Computed values

Compound & Space group & Case & Theory & Remark & Formation energy E$_f$ [eV] \\
\hline
Y10In3Sn3 & P-62m & neutral In vacancy, 32-atom cell, from the pure elements & r²SCAN+rVV10 & - & 2.72 \\
Hf$_3$P & Cmcm, orthorhombic & neutral H interstitial defect, 24-atom host supercell, Hf-rich regime & PET-OMat-S (machine-learned potential) & - & -0.52 \\
NiPt$_2$Si$_4$ & R-3m, rhombohedral & neutral vacant Si site (9-fold site), 28-atom host supercell, chemical potentials taken from the elemental phases & DFT (r2SCAN) & - & 1.71 \\
Zr6Ti12O & R-3m & neutral Zr vacancy, 38-atom cell, from the pure elements & DFT (PBEsol) & - & 2.30 \\
AlMo$_6$Ti & C2/m, monoclinic & neutral vacant Mo site (next to 1 Al, 10 Mo and 3 Ti), 24-atom host supercell, chemical potentials taken from the elemental phases & DFT (PBEsol) & - & 3.62 \\
SnMnY$_2$O$_6$ & R3, rhombohedral & neutral vacant O site (site 2 of 2), 40-atom host supercell, chemical potentials taken from the elemental phases & DFT (r2SCAN) & - & 5.31 \\
Sn$_4$PdPtCa$_2$ & Amm2, orthorhombic & neutral vacant Pd site, 32-atom host supercell, chemical potentials taken from the elemental phases & PET-OMAD-S (machine-learned potential) & - & 1.87 \\
Fe$_8$TaZrHf$_2$ & P3m1, trigonal & neutral vacant Hf site (next to 12 Fe, 3 Hf and 1 Ta), 36-atom host supercell, chemical potentials taken from the elemental phases & r²SCAN+rVV10 & - & 4.05 \\
Mo$_5$Nb$_5$Si$_6$ & P1, triclinic & neutral vacant Si site (site 4 of 5), 32-atom host supercell, chemical potentials taken from the elemental phases & hybrid DFT (HSE06) & doubtful: it includes the strain energy of another functional's geometry & 3.95 \\
SnInI$_3$ & R-3, rhombohedral & neutral vacant In site, 30-atom host supercell, chemical potentials taken from the elemental phases & DFT (PBEsol) & - & 0.52 \\
Pd$_9$PtNb$_2$ & P4/mmm, tetragonal & neutral vacant Nb site, 24-atom host supercell, chemical potentials taken from the elemental phases & DFT (PBEsol) & doubtful & 2.98 \\
CaPd2Sn & Pmmn & neutral Pd-on-Sn antisite, 32-atom cell, from the pure elements & PET-OMat-S (machine-learned potential) & - & 1.13 \\
YSc2In3N6 & Pmm2 & neutral Sc-on-In antisite (site 3 of 3), 24-atom cell, from the pure elements & N12 & - & -3.98 \\
ordered Sn$_{0.2}$Ge$_{0.8}$ & C2/m, monoclinic & neutral vacant Ge site (site 3 of 4), 30-atom host supercell, Sn-rich regime & hybrid DFT (HSE06) & doubtful: it includes the strain energy of another functional's geometry & 2.61 \\
PtSnHfS$_6$ & P3m1, trigonal & neutral Pt-on-Sn antisite defect, 36-atom host supercell, chemical potentials taken from the elemental phases & r²SCAN+D3(BJ) & - & 0.03 \\
HgZn5S4Te2 & R3 & neutral S vacancy (site 2 of 2), 24-atom cell, from the pure elements & hybrid DFT (HSE06) & doubtful: it includes the strain energy of another functional's geometry & 2.71 \\
CdHg5Te6 & P3m1 & neutral Hg vacancy (site 4 of 5), 36-atom cell, from the pure elements & PBEsol+D3 & doubtful: it includes the strain energy of another functional's geometry & 2.02 \\
Sn$_3$RhIr$_2$Mg$_3$ & P-62m, hexagonal & neutral Mg-on-Sn antisite defect, 27-atom host supercell, chemical potentials taken from the elemental phases & PET-OMAD-S (machine-learned potential) & - & 0.35 \\
Ag$_5$MgSr & I-4m2, tetragonal & neutral native Sr interstitial, 28-atom host supercell, chemical potentials taken from the elemental phases & DFT (r2SCAN) & - & 3.89 \\
ScCo2NiC & P4/mmm & neutral C-on-Ni antisite, 30-atom cell, from the pure elements & DFT-LDA & doubtful: it includes the strain energy of another functional's geometry & 1.64 \\
InCo$_4$Mn & F-43m, cubic & neutral vacant In site, 24-atom host supercell, chemical potentials taken from the elemental phases & DFT (r2SCAN) & - & 2.53 \\
InCu & I4/m, tetragonal & neutral He interstitial defect, 24-atom host supercell, In-rich regime & r²SCAN+SOC & doubtful: it includes the strain energy of another functional's geometry & 0.92 \\
Sn$_8$Cu$_3$Au$_5$ & P-3m1, trigonal & neutral Sn-on-Au antisite defect (site 2 of 3), 48-atom host supercell, chemical potentials taken from the elemental phases & hybrid DFT (HSE06) & doubtful: it includes the strain energy of another functional's geometry & 1.32 \\
Ga$_4$AgAu$_3$Y$_2$ & P-4m2, tetragonal & neutral Au-on-Ga antisite defect (site 3 of 3), 30-atom host supercell, chemical potentials taken from the elemental phases & PET-MAD-S 1.6 (machine-learned potential) & - & 0.87 \\